| Formula | System | Functional | Remark | Result |
|---|---|---|---|---|
| silanol-terminated SiO₂ (α-cristobalite, (101) face) with 4.9 single ≡Si–OH sites per nm² | surface O atom (bonded to H and Si, and to Sn of the adsorbate; 0.1 Å above the adsorbate-free surface's top heavy atom) beside intact adsorbed Sn(OMe)4, coverage 0.61 per nm² | r2SCAN+rVV10 | - | bond length O-H 0.97 Å; bond length O-Si 1.66 Å; bond length O-Sn (to the adsorbate) 2.30 Å |
| amorphous Al₂O₃ with 7.2 OH groups/nm² | surface O atom (bonded to H and 2 Al, and to Zr of the adsorbate; donating an H bond to O; 1.3 Å below the adsorbate-free surface's top heavy atom) beside intact adsorbed ZrCl4, coverage 0.90 per nm² | r2SCAN+rVV10 | one small patch, and a learned potential made the glass; the surface is metastable, as it has a lower form; a bond of the surface opens | bond length O-H 1.00 Å; shortest bond length O-Al 1.87 Å; longest bond length O-Al 1.92 Å; bond length O-Zr (to the adsorbate) 2.37 Å; hydrogen-bond length from H to its acceptor (donated to O) 1.74 Å |
| HfO₂(001) (monoclinic, clean surface) | surface O atom (bonded to H and Hf; 0.5 Å above the adsorbate-free surface's top heavy atom) beside reacted EtOH (split into C2H5O (on Hf) and H (on O)), coverage 0.95 per nm² | r2SCAN+rVV10 | the surface is metastable, as it has a lower form; other products may be lower | bond length O-H 0.96 Å; bond length O-Hf 1.95 Å |